Computed values

r2SCAN on r2SCAN+rVV10 geometries gives a surface W atom (bonded to 10 W, and to O of the adsorbate; 0.1 Å above the adsorbate-free surface's top heavy atom; one of 3 alike) beside reacted Si(nPr)(OMe)3 (split into C5H13O2Si (on W) and CH3O (on W)) on pristine W(110) (adsorbate coverage of 0.67 per nm²) (remark: other products may be lower) a ground-state Bader charge of W of 0.29 e, a final-state Bader charge of W, including the core-hole charge of -0.30 e and an initial-state W 4f7/2 CLS range over like atoms (max − min) of 0.35 eV.
r2SCAN gives W replacing Si (W_{Si}) in ZrSi2 in Cmcm (energetically preferred site among the inequivalent ones) a partial charge on tungsten from Bader analysis of -0.24 e, a W magnetic moment of 0 μB, a relaxation volume of 6.1 Å³, a closest W-Si contact of 2.63 Å and a closest W-Zr contact of 2.75 Å.
r2SCAN predicts that an extra W atom in amorphous W64B20N16 (relaxed from the largest voids, mean over sites) (remark: a learned potential made the glass) has a net Bader charge on W at the saddle point of the lowest-barrier jump of 0.80 e, a Bader volume of W at the saddle point of the lowest-barrier hop of 14.5 Å³, a magnetic moment of W at the easiest hop's saddle of 0 μB and a distance from W to its nearest atom at the easiest hop's saddle of 2.00 Å.
r2SCAN gives W diffusion by exchange with a vacancy in RhAl in Pm-3m (on the Al sublattice, in a pair with one Al vacancy) a Bader atomic charge of tungsten in the transition-state configuration of 1.00 e, a μ(W) at the transition state of 0.75 μB, a relaxation volume ΔV_rel at the transition state of 6.5 Å³ and a closest W-Rh contact in the saddle-point configuration of 2.31 Å.